Calculated properties

Q: What does PBE0-D3(BJ)//ωB97X-D3(BJ) give for the precursor complex for gas-phase conversion of CH3CH2SH and Si(O)(OSiH3)3 into CH3CHSH and Si(OH)(OSiH3)3 (doublet; second reactant: a molecular model of a non-bridging oxygen, which is an Si-O radical; surface modeled: silica) (remark: not checked against measurements)?
A: The 298 K enthalpy referenced to the isolated reactants is -76.6 kJ/mol.

Task: estimate the LDA result for wurtzite Al0.67Sc0.33N with 4.17% of the anions replaced by P (cell and ions relaxed to zero stress, one Al32Sc16P2N46 SQS cell, single ferroelectric domain) (remark: the same calculation in r2SCAN+rVV10 missed its lab check).
Answer: piezoelectric coefficient d33 18.7 pm/V, piezoelectric coefficient d31 -6.8 pm/V, piezoelectric coefficient d15 -3.0 pm/V and piezoelectric strain coefficient d33,f of a laterally clamped film, along c 10.85 pm/V

Q: What does HSE06 on r2SCAN geometries give for an O atom (bonded to 1 In, 1 Ga and 2 Zn; 2.92 Å from the defect) at an O vacancy holding one H (charge -1; as H on metal; the missing O was bonded to 2 In, 1 Ga and 1 Zn; nearest metals In at 1.6 Å, In at 2.0 Å, Zn at 2.2 Å, Ga at 3.3 Å and Ga at 3.4 Å) in InGaZnO4 in the amorphous phase (remark: such values missed their lab check; a learned potential made the glass; metals trap two of the electrons, and in HSE06 such forms are almost never as stable as charge +1)?
A: The ¹⁷O quadrupolar coupling constant C_Q is 2.16 MHz.

Task: estimate the HSE06 on r2SCAN geometries result for a Ga atom (bonded to 4 O; 2.77 Å from the defect) at an O vacancy holding one H (charge -1; as H on metal; the missing O was bonded to 1 In and 2 Ga; nearest metals Ga at 1.5 Å, In at 1.6 Å, Ga at 2.3 Å, Ga at 3.3 Å and Zn at 3.6 Å) in amorphous multicomponent oxide with In, Ga and Zn cations in a mole ratio of 1:4:1 (remark: such values missed their lab check; a learned potential made the glass; metals trap two of the electrons, and in HSE06 such forms are almost never as stable as charge +1).
Answer: NQCC C_Q for Ga-71 16.8 MHz

Q: What does RPBE//rev-vdW-DF2 give for CH3CH_ads → CH3C_ads + H_ads on silicon-terminated TiSi2(111) with the C54 structure?
A: The reaction barrier measured from the adsorbed reactant is 0.62 eV.

Task: estimate the PBEsol ΔSCF on r2SCAN geometries result for an O atom (bonded to 4 Hf at 2.09 to 2.24 Å; 4.1 Å into the monoclinic HfO2(001) from the electrode's outer plane) in a stack of monoclinic HfO2(001) slab contacted on both sides by TiN(111) (remark: atoms' shifts narrowly missed their lab check; one small model of the interface; the oxide's binding energies are probably too high).
Answer: O 1s XPS peak position in binding energy (E_F = 0, calibrated to one measured peak) 531.90 eV

Q: What does PBE0-D3(BJ)/SMD//B3LYP-D4 give for aqueous-phase Si–N bond breaking by HF in silicon nitride modeled by the Si(OH)3-NHSiF3 cluster (with 3 extra explicit water molecules and 1 M etchant, via an associative route) (remark: this method missed its lab check)?
A: The relative Gibbs energy of the pre-reactive complex (25 °C, separated reactants as zero) is 12.4 kJ/mol, the Gibbs free energy of the first transition state (Si-F bond formation and 2 H transfers) relative to the separated reactants at 25 °C is 58.4 kJ/mol, the relative free energy ΔG of the adduct IM1 at 25 °C (separated reactants taken as zero) is 21.3 kJ/mol, the relative Gibbs energy of TS2 (hydrogen transfer, 25 °C, separated reactants as zero) is 39.7 kJ/mol, the free energy of intermediate 2 (an adduct) with respect to the isolated reactants at 25 °C is 14.8 kJ/mol and the G(product complex) − G(separated reactants) at 25 °C is -25.5 kJ/mol.

Task: estimate the r2SCAN+rVV10 result for wurtzite AlN with Zn on 2.08% of the cation sites and O on 2.08% of the anion sites (stress-free, one quasi-random Al47ZnN47O cell) (remark: this method missed its lab check).
Answer: ordinary component of the high-frequency dielectric tensor, E ⊥ c 4.19 and high-frequency dielectric constant parallel to the c axis 4.38

Q: What does optB88-vdW//rev-vdW-DF2 give for Mo(N(CH3)2)4 adsorbed on Mo(110) precovered with 4.6 H per nm² (1.75 nm² cell) (remark: the same calculation in rev-vdW-DF2 missed its lab check on clean surfaces)?
A: The adsorption energy E_ads (negative = bound) is -3.80 eV.

Q: What does optB88-vdW//r2SCAN+rVV10 give for MoCl5 adsorbed on a full inhibitor layer of p-toluidine (bound by toluidine → C7H8N* + ½ H2; 2.0 per nm²), less one molecule per cell, on bare W(110) (1.48 nm² cell) (remark: not checked against measurements)?
A: The ΔE_ads for the molecularly adsorbed state (negative = stable) is -7.03 eV.

Q: What does r2SCAN ΔSCF give for a Hf atom (bonded to 7 O at 2.01 to 2.71 Å and 1 N at 2.63 Å; 2.8 Å into the amorphous HfO2 from the electrode's outer plane) in a stack of TaN(001)/a-HfO2/TaN(001) MIM structure (remark: atoms' shifts narrowly missed their lab check; one small model of the interface; a final state screened by an electron from the metal, up to 1 eV under the poorly screened one; the oxide's binding energies are probably too high)?
A: The ΔBE (Hf 4f, Fermi-referenced solid minus vacuum-referenced HfF4 gas) is -7.73 eV.

Q: What does LDA give for cation-codoped polar orthorhombic HfO2 containing La (12.5% of cation sites) and Ta (12.5% of cation sites) (mechanically free, single Hf24La4Ta4O64 SQS, monodomain, long axis as 1, polarization as 3, sign of P taken from the fluorite reference) (remark: not checked against measurements)?
A: The piezoelectric strain coefficient d33,f of a laterally clamped film, along c is -7.10 pm/V.

Q: What does HSE06 give for a vacant Ge site (Va_Ge) in quartz-type GeO2 (charge state -3, total spin 1/2, approximate point group C1) (remark: this charge is never the stable one)?
A: The total spin population on the Ge atoms is -0.01 electrons and the total spin population on the O atoms is 1.01 electrons.

Q: What does ωB97M(2)//PBE0-D3(BJ) give for gaseous CrCl3?
A: The BS-doublet energy relative to the quartet state is 81.9 kJ/mol.

Task: estimate the r2SCAN-D4//ωB97X-D3(BJ) result for the gas-phase dissociation BH2Ph → BHPh + H (remark: not checked against measurements).
Answer: bond dissociation energy D_0 4.29 eV

Q: What does ωB97M-V/SMD//B3LYP-D4 give for the aqueous cleavage of the Ge-O bond of Ge(OH)3-OGe(OH)3 (a cluster model of GeO2) by acid hydrolysis with H3O⁺ (3 further explicit waters, etchant at 1 mol/L, associative path) (remark: this method missed its lab check; probably too high, as the hydronium must stay beside the bond)?
A: The relative electronic energy of the pre-reactive complex (separated reactants set to zero) is -60.4 kJ/mol, the ΔE_elec of TS1 (Ge-O formation) vs. separated reactants is -39.4 kJ/mol, the E_el(INT1, adduct) − E_el(separated reactants) is -43.2 kJ/mol, the ΔE(TS2, H transfer) relative to separated reactants is -31.2 kJ/mol, the electronic energy of the adduct intermediate IM2 with respect to the separated reactants is -34.5 kJ/mol and the TS3 electronic energy (H transfer, vs. free reactants) is -19.5 kJ/mol.

Task: estimate the rev-vdW-DF2 result for the H-transfer step from adsorbed CH3NC(CH3)NCH2 to the Ru(10-11) surface, CH3NC(CH3)NCH2* → CH3NC(CH3)NCH* + H* (remark: this method missed its lab check).
Answer: reaction barrier measured from the adsorbed reactant 0.24 eV and E_a,app (from the gas-phase reactant) -3.55 eV

Task: estimate the HSE06 on r2SCAN geometries result for an O atom (bonded to 4 Zn at 1.91 to 2.00 Å) in non-crystalline Ga-Zn oxide of metal composition Ga:Zn = 1:5 (defect-free, melt-quenched sample 1) (remark: such values missed their lab check; a learned potential made the glass).
Answer: ¹⁷O quadrupolar coupling constant C_Q 1.42 MHz

Q: What does B2GP-PLYP-D3(BJ)//ωB97X-D3(BJ) give for gas-phase OH⁺ formation via e⁻ + Nb(OH)4 → Nb(OH)3 + OH⁺ + 2e⁻ (remark: not checked against measurements; a ground state's spin is unsure)?
A: The minimum energy thermochemically required for the reaction at 0 K is 17.40 eV.

Task: estimate the ωB97M-V/SMD//B3LYP-D4 with no outer waters result for [Ni(NH3)4(H2O)2]²⁺(aq) (octahedral, spin multiplicity 3).
Answer: lowest Wiberg bond order from Ni to ammonia 0.21, highest Wiberg bond order from Ni to ammonia 0.22 and Ni–OH2 Wiberg bond index 0.12

Task: estimate the PBEsol result for the 8-formula-unit CaTiO3 perovskite supercell with 2 Y substituted for Ca and 2 Al for Ti (space group P1, single quasi-random configuration, relaxed stress-free cell, referred to pseudocubic axes a ≤ b ≤ c) (remark: not checked against measurements; the perovskite cell's tilts and polarity may come from its cation order; includes local shifts around the defects).
Answer: mean Ti polar displacement along the a axis 0.015 Å, mean Ti polar displacement along the b axis 0.035 Å and c component of the average Ti polar displacement 0.017 Å

Q: What does transition-state theory on r2SCAN+rVV10 give for the reaction Zr-O + H2 → Zr-H + H-O of one molecule with one Zr-O bond in ZrO2 glass (single typical site: bond length 2.12 Å, Zr under attack with 7 O neighbors, departing O with 3 Zr neighbors and angles to the bond of 107° and 108°) (remark: not checked against measurements; a learned potential made the glass; other bonds change too; may be several orders of magnitude too high; the search is unsure in glasses with a metal; the attacked bond doesn't fully break; no tunnelling or back reaction)?
A: The log₁₀ of the elementary-step rate constant in s⁻¹ once the molecule has reached the bond, at 25 °C is -4.6 and the log10 per-bond rate (s⁻¹, equilibrated with 1 bar of gas, 25 °C) is -34.1.

Task: estimate the r2SCAN result for interstitial Rh in amorphous HfO2 (q = +3 e, Fermi level in mid-gap, arithmetic mean over the global-minimum sites of the cells) (remark: not checked against measurements; a learned potential made the glass; the glass settled further in some cells).
Answer: solution energy relative to bulk Rh 3.42 eV and solution energy with a gas-phase Rh atom as reference -1.99 eV

Task: estimate the PBE0-D3(BJ) result for gaseous HfCl3(NHMe).
Answer: Hf-Cl bond length (central atom to ligand) 2.321 Å, Hf-N bond length (central atom to ligand) 1.973 Å, intrinsic atomic orbital partial charge on the central hafnium 1.29 e and atoms-in-molecules (AIM) charge of the central Hf atom 2.43 e

Q: What does r2SCAN with half a core hole give for an O atom (neighbours Ga at 1.82 Å (which has 5 O), In at 2.11 Å (6 O), In at 2.16 Å (5 O)) in amorphous multicomponent oxide with In, Ga and Zn cations in a mole ratio of 1:2:1 (non-defective cell, melt-quench realization 1, spectrum broadened by 1 eV, photon energies calibrated using the experimental ZnO peak) (remark: not checked against measurements; a learned potential made the glass)?
A: The maximum cross-section σ_max of the 1st of 4 O K-edge absorption peaks is 0.78 Mb, the O K-edge absorption cross section at the 2nd of 4 peaks is 1.05 Mb, the absolute height of the 3rd of 4 oxygen K-edge absorption peaks is 0.62 Mb and the oxygen K-edge X-ray absorption cross section at peak 4 of 4 is 0.55 Mb.

Q: What does CCSD(T)//PBE0-D3(BJ) give for the gas-phase reaction SnMe3(NHiPr) → SnHMe3 + HN=CMe2 (remark: not checked against measurements)?
A: The Δ‡H at 298 K (one step) is 237.2 kJ/mol.

Q: What does a collision-limit estimate on ωB97M-V//PBE0-D3(BJ) give for the gas-phase reaction SbMe → Sb + Me (remark: not checked against measurements)?
A: The log10(k∞,max/s⁻¹) at 200 °C is -7.3, the log10(k∞,max/s⁻¹) at 300 °C is -3.2 and the log10(k∞,max/s⁻¹) at 400 °C is -0.4.

Q: What does HSE06-D3(BJ) on r2SCAN+rVV10 geometries give for one Xe atom on free-standing monolayer h-BN with a six-atom hole (one ring) whose 6 rim atoms each carry one H (at the transition state for passing through)?
A: The calculated band gap at Γ for a periodic sheet of 72 atoms is 5.54 eV.

Task: estimate the a collision-limit estimate on ωB97M(2)//PBE0-D3(BJ) result for the gas-phase reaction Si(CF3)4 → Si(CF3)3 + CF3 (remark: not checked against measurements).
Answer: log10(k∞,max/s⁻¹) at 200 °C -18.2, log10(k∞,max/s⁻¹) at 300 °C -11.4 and log10(k∞,max/s⁻¹) at 400 °C -6.7

Task: estimate the PBEsol result for Sn segregant at the O-terminated Rh(111)/SiO2(0001) coincidence interface (SiO2 as α-quartz) (0.81 nm² of interface per solute atom, surface cell ratio 13:4, relative rotation 13.9°, residual SiO2 strain -1.5% / -1.5%) (remark: not checked against measurements; an idealized interface, with no sites tried inside the SiO2).
Answer: min E_seg vs. substitutional solute in bulk Rh (E_seg < 0: segregation favored) -0.96 eV

Q: What does a collision-limit estimate on PBE0-D3(BJ) give for the gas-phase reaction BiH2(NMe2) → BiH2 + NMe2 (remark: not checked against measurements)?
A: The log10(k∞,max/s⁻¹) at 200 °C is 1.3, the log10(k∞,max/s⁻¹) at 300 °C is 4.2 and the log10(k∞,max/s⁻¹) at 400 °C is 6.3.

Task: estimate the DD-RSH-CAM result for a copper dopant on a boron site in c-BN (remark: this method missed its lab check).
Answer: maximum stable charge state 1 e and lower end of the stable charge-state range -2 e